DFT results

crystal  case  functional  remark  Fermi-contact term A_iso for As-75, atom of highest spin density, q = -1 [MHz]
interstitial O near the interface of Al2O3 on cation-terminated In0.5Ga0.5As(001)  0.8 Å into the In0.5Ga0.5As from interface 2, the lower cation-terminated (001) face of In0.5Ga0.5As against Al2O3, bonded to 1 As + 1 In at charge 0, bonded to 1 Ga + 2 In at charge -2  HSE06  one site in one model; this method missed its lab check  1.2